Calculated properties

| crystal | space group | system | theory | remark | result |
|---|---|---|---|---|---|
| hydroxylated hexagonal La2O3(0001) with a surface OH concentration of 10.0 × 10¹⁴ cm⁻² | - | surface O atom (bonded to 3 La, and to Mo of the adsorbate; 0.7 Å below the adsorbate-free surface's top heavy atom) beside the adsorbed product of the step O-H* + MoO2Cl2 → O-MoO2Cl* + HCl, coverage 0.83 × 10¹⁴ cm⁻² | r²SCAN ΔSCF on r²SCAN+rVV10 geometries | its lab check passed, but had no case like this; one of several forms of this termination; the surface is metastable, as it has a lower form; the substrate's O line converged slowly; the product may have lower forms; a little less sure, as it converged slowly | core-level O 1s binding-energy shift (relative to the substrate's own line) 1.99 eV; final-state (screening) part of the O 1s shift (relative to the substrate's own line) 0.17 eV |
| TiN(001)/a-Al2O3/TiN(001) MIM structure with 5.2 added oxygen atoms per nm² | - | O atom (bonded to 4 Al at 1.82 to 2.14 Å; 4.6 Å from the defect's centre; 4.0 Å into the amorphous Al2O3 from the electrode's outer plane) at an O vacancy (1.9 Å into the amorphous Al2O3 from the electrode's outer plane) in a stack | r²SCAN ΔSCF | atoms' shifts narrowly missed their lab check; one small model of the interface; the stack has a lower, rebuilt form | core-level O 1s binding-energy shift (relative to the same atom without the defect) 1.15 eV |
| InGaZnO4 (amorphous, low density, 5.24 g/cm³) | - | O atom (of a hydroxyl; neighbours Zn at 2.01 Å (which has 4 O), In at 2.26 Å (6 O), In at 2.29 Å (3 O); H at 0.972 Å; 0.97 Å from the defect) at interstitial H (charge -1; as a hydroxyl; nearest metals Zn at 2.4 Å, Ga at 2.6 Å, In at 2.6 Å, In at 2.7 Å and Ga at 2.9 Å) | LAK ΔSCF on r²SCAN geometries | a learned potential made the glass; metals trap two of the electrons, and in HSE06 such forms are almost never as stable as charge +1; without the cell's charged background, about 0.2 eV higher per unit of positive charge | core-level O 1s binding-energy shift (relative to its element's mean in the defect-free film) 1.64 eV |
| zircon-type ZrSiO4 | - | vacant Zr site (Va(Zr)), charge -2, atom: O with 1 O at 1.49 Å and 1 Si at 1.70 Å, 1.9 Å from the defect | r²SCAN ΔSCF | such values missed their lab check; less sure, as charge may have moved towards the hole | core-level O 1s binding-energy shift (relative to the perfect crystal) 1.47 eV; final-state (screening) part of the O 1s shift (relative to the perfect crystal) -0.13 eV |
| amorphous In-Ga-Zn oxide (In:Ga:Zn = 4:1:1) | - | O atom (neighbours Zn at 1.88 Å (which has 4 O), Zn at 1.95 Å (5 O), In at 2.10 Å (5 O); 2.62 Å from the defect) at interstitial H (charge -1; as H on metal; nearest metals In at 1.8 Å, In at 2.5 Å, In at 2.9 Å, Zn at 3.3 Å and Zn at 3.5 Å) | HSE06 ΔSCF on r²SCAN geometries | not checked against measurements; a learned potential made the glass; usually not the lowest form at this charge; includes a lasting rearrangement of the glass; without the cell's charged background, about 0.2 eV higher per unit of positive charge | core-level O 1s binding-energy shift (relative to its element's mean in the defect-free film) -0.56 eV |
| pristine p(2×2)-reconstructed Si(100) with buckled dimers | - | O atom (in Cl2MoO; bonded to Mo, and to Si of the surface) of reacted MoOCl4 (split into Cl2MoO (on Si) and 2 × Cl (on Si)), coverage 0.85 × 10¹⁴ cm⁻² | PBEsol ΔSCF on r²SCAN+rVV10 geometries | not checked against measurements; other products may be lower; less sure, as electrons probably drifted into a level that the hole pulls down | core-level O 1s binding-energy shift (relative to O bonded to Mo in gaseous MoOCl4) -2.66 eV |
| amorphous mixed oxide of indium, gallium and zinc in the atomic proportions 2:3:1 | - | O atom (of a hydroxyl; neighbours Ga at 2.02 Å (which has 5 O), Ga at 2.06 Å (5 O), Zn at 2.06 Å (5 O); H at 0.985 Å; 0.98 Å from the defect) at interstitial H (charge +1; as a hydroxyl; nearest metals Ga at 2.6 Å, Zn at 2.6 Å, Ga at 2.6 Å, Ga at 2.9 Å and Ga at 3.3 Å) | HSE06 ΔSCF on r²SCAN geometries | a learned potential made the glass; without the cell's charged background, about 0.2 eV higher per unit of positive charge | core-level O 1s binding-energy shift (relative to its element's mean in the defect-free film) 1.58 eV |
| bixbyite diindium trioxide | #206 | Mo incorporated on the In sublattice (Mo(In)), charge +3, on the In site with 6 O at 2.13 to 2.23 Å, atom: O with 1 Mo at 1.86 Å and 3 In at 2.36 to 2.44 Å, 1.9 Å from the defect | HSE06 ΔSCF on r²SCAN geometries | such values missed their lab check | core-level O 1s binding-energy shift (relative to the perfect crystal) 2.04 eV |